GGA-PBEsol predicts that VCo$_3$Pd$_2$ (space group C2/m) has a density of 9.94 g/cm³, an energy above competing phases of 136 meV/atom and a states at Fermi level of 0.92 per eV per atom.
r²SCAN+rVV10 gives lithium thioindate (space group Pnnm) a density of 4.16 g/cm³, an energy above competing phases of 62 meV/atom and a cohesive energy of 3.66 eV/atom. Experiment gives LiInS2 (orthorhombic, Pna21) a density of 3.54 g/cm³.